Calculated properties

Crystal; Functional; Remark; Valence offset (film less substrate) [eV]; Conduction offset (film less substrate) [eV]
AgCuS(100) [Cmcm] on Cu2CdSiSe4(010) [Pmn21]; r2SCAN+rVV10 with HSE06 band edges; -; 0.580; 0.135
P4/nmm PbClF(001) on Fd-3m Ge(100), fit 3; r2SCAN+rVV10 with HSE06 band edges; -; -3.48; 0.138
Pnma ThSe2(001) on Pnma ThS2(001); r2SCAN+rVV10 with HSE06 band edges; -; 0.792; 0.194
SiS2(100) [Ibam] on SrIn2P2(0001) [P63/mmc]; r2SCAN+rVV10 with HSE06 band edges; -; -2.88; -0.00919
SrMnO3(110) [Pm-3m] on Si(110) [Fd-3m], lattice match 2; r2SCAN+rVV10 with HSE06 band edges; -; -1.32; -0.490
F-43m TaRuSb(110) on I-42d CuGaS2(110); r2SCAN+rVV10 with HSE06 band edges; -; 0.426; -0.511
P4/nmm BaZrN2(001) on Immm Na2PtO2(001), fit 2; r2SCAN+rVV10 with HSE06 band edges; -; 1.01; -0.199
La2O3(0001) [P-3m1] on GdTaO4(010) [P2/c]; r2SCAN+rVV10 with HSE06 band edges; 4f levels left out; 1.03; 0.700